{"formula": "OH-terminated m-HfO2(-111) (terminal OH: 2.3 nm⁻², bridging OH: 2.3 nm⁻²)", "case": "Cl atom (in Cl3Zr; bonded to Zr, and to Hf of the surface; Cl-Zr 2.61 Å, Cl-surface Hf 2.71 Å) of the adsorbed product of the step O-H* + ZrCl4 → O-ZrCl3* + HCl, coverage 0.76 per nm²", "xc": "r2SCAN ΔSCF on r2SCAN+rVV10 geometries", "remark": "its lab check passed, but had no case like this; the product may have lower forms", "EB(Cl 2p3/2) (adsorbate-free surface E_vac = 0, calibrated to one experimental line) [eV]": 203.50}
{"formula": "elementary step Mo(NH2)Cl4* → Mo(NH2)Cl3* + Cl* on β-Mo2N(001) (Mo/N termination)", "xc": "rev-vdW-DF2", "remark": "this method missed its lab check", "reaction barrier measured from the adsorbed reactant [eV]": 0.27}
{"formula": "α-cristobalite SiO2(101) slab with 4.9 Si-H terminations per nm² of surface", "case": "reaction Si-H* + HfCl4 → Si-Cl* + HfHCl3, 1.63 nm² cell, gas at 10 Pa", "xc": "transition-state theory on ωB97M-V//r2SCAN+rVV10", "remark": "not checked against measurements", "250 °C desorption rate constant of the gaseous product, as log10(k/s⁻¹)": 12.6}
{"formula": "the aqueous cleavage of the Hf-O bond of Hf(OH)3-OSi(OH)3 (a cluster model of a silicate of Hf) by OH⁻", "case": "3 further explicit waters, etchant at 1 mol/L, hydrolysis", "xc": "ωB97M-V/C-PCM//B3LYP-D4", "remark": "this method missed its lab check; includes the metal's uptake of water; the metal may hold too few waters; forms with a further bridge, which can be much lower, were left out", "ΔGRC relative to isolated reactants (T = 25 °C) [kJ mol⁻¹]": -124.9, "Gibbs free energy of activation for Hf–O bond cleavage at 25 °C relative to the separated reactants [kJ mol⁻¹]": -60.9, "relative free energy of the product complex (PC) at 25 °C, with the sum of the isolated reactants set to zero [kJ mol⁻¹]": -100.6}
{"formula": "monoclinic zirconium(IV) oxide", "case": "Zr_i, charge -1, spin 1/2, about C1 symmetry, nucleus: Zr with 7 O at 2.04 to 2.29 Å, 3.37 Å from the atom with the most spin", "xc": "r2SCAN on HSE06 geometries", "Voronoi spin population of the atom [electrons]": 0.013}
{"formula": "bare Rh(111) surface", "case": "Si atom (in ClSi; bonded to Cl, and to 3 Rh of the surface) of reacted SiCl2 (split into ClSi (on Rh) and Cl (on Rh)), coverage 1.01 per nm²", "xc": "r2SCAN on r2SCAN+rVV10 geometries", "remark": "other products may be lower", "net Bader charge of the silicon atom in the ground state [e]": 1.65, "Bader charge on Si in the core-hole state, including the charge of the hole [e]": 0.64, "core-hole-induced increase in the adsorbate's Bader electron count (overestimates CT)": 1.79}
{"formula": "initially bare Ge(100), with buckled dimers (p(2×2)), after adsorbing 6.3 H per nm²", "case": "1.28 nm² cell", "xc": "r2SCAN+rVV10", "remark": "this method missed its lab check on level shifts", "change in the vacuum level from the unmodified surface, with potentials aligned deep in the slab [eV]": -0.21}
{"formula": "atomic boron overlayer on the iridium (211) surface", "case": "1.09 nm² cell", "xc": "RPBE//rev-vdW-DF2", "average formation energy per adsorbate with respect to BH3 and H2 gases, 0.9 adsorbates/nm² [eV]": -1.94, "average formation energy per adsorbate with respect to BH3 and H2 gases, 3.7 adsorbates/nm² [eV]": -1.73, "average formation energy per adsorbate with respect to BH3 and H2 gases, 5.5 adsorbates/nm² [eV]": -1.44, "average formation energy per adsorbate with respect to BH3 and H2 gases, 23.8 adsorbates/nm² [eV]": -0.98}
{"formula": "molybdenum monoboride", "sg": "I41/amd", "xc": "RPBE//rev-vdW-DF2", "remark": "not checked against measurements", "heat of formation at 298 K from harmonic phonons [eV/atom]": -0.520}
{"formula": "polar orthorhombic (Pca21) Hf0.5Zr0.5O2 with Ge on 6.25% of the cation sites", "case": "clamped to the polar phase's (111) plane at +2% biaxial strain, in its own lowest orientation, one quasi-random Hf15Zr15Ge2O64 cell", "xc": "r2SCAN+rVV10", "remark": "not checked against measurements", "shortest axis of the pseudocubic unit cell [Å]": 5.051, "intermediate-length cell edge in the pseudocubic setting [Å]": 5.073, "longest pseudocubic axis [Å]": 5.331}
{"formula": "amorphous In-Ga-Zn oxide (In:Ga:Zn = 1:1:2)", "case": "Ga atom (bonded to 4 O; 3.47 Å from the defect) at interstitial H (charge +1; as a hydroxyl; nearest metals Zn at 2.6 Å, In at 2.6 Å, In at 2.8 Å, Zn at 2.8 Å and Ga at 3.0 Å)", "xc": "r2SCAN", "remark": "not checked against measurements; a learned potential made the glass; without the cell's charged background, about 0.2 eV higher per unit of positive charge; with the core hole its sign may differ", "Ga 1s binding energy shift in the initial-state approximation, relative to the Ga mean in the pristine film [eV]": -0.11, "change in the atom's initial-state Ga 1s binding energy on introducing the defect [eV]": -0.17}
{"formula": "isolated system of one neutral rubidium atom and one neutral niobium atom", "case": "lowest electronic state found, spin-unrestricted", "xc": "scalar-relativistic ωB97M-V", "remark": "unlike r2SCAN's", "twice the total spin projection (2S_z) at 0.3 Å": 0.00, "twice the total spin projection (2S_z) at 2.2 Å": 4, "twice the total spin projection (2S_z) at 2.4 Å": 4, "twice the total spin projection (2S_z) at 2.6 Å": 4, "twice the total spin projection (2S_z) at 2.8 Å": 4}
{"formula": "Sc-substituted β-Ga2O3 (C2/m, Sc on Ga sites, Sc/(Sc+Ga) = 4.17 at.%, 1.6×10²¹ cm⁻³)", "case": "periodic array of neutral dopants, site beside 6 O, at the undoped r2SCAN lattice, site symmetry m, no spin-orbit coupling", "xc": "LAK on r2SCAN geometries", "remark": "not checked against measurements", "number of free charge carriers in the host bands per impurity atom": 0.00}
{"formula": "atomic C adsorbed on Ni(111)", "xc": "rev-vdW-DF2", "remark": "this method missed its lab check", "formation energy ΔEf with respect to gaseous CH4 and H2 [eV]": 1.97}
{"formula": "A-lanthanum sesquioxide", "case": "Zr_La", "xc": "HSE06", "remark": "this charge state isn't settled", "nearest-neighbor Zr-O distance (charge state +1) [Å]": 2.04, "off-center displacement of Zr (charge state +1) [Å]": 0.24, "nearest-neighbor Zr-O distance (charge state -1) [Å]": 2.06, "off-center displacement of Zr (charge state -1) [Å]": 0.51}
{"formula": "the gas-phase ion-pair formation e⁻ + AlMe2(dmp) → AlMe(dmp)⁺ + CH3⁻ + e⁻", "case": "dmp: 3-dimethylaminopropyl", "xc": "ωB97M-V//ωB97X-D3(BJ)", "remark": "not checked against measurements", "Eth (thermochemical, 0 K) [eV]": 8.27}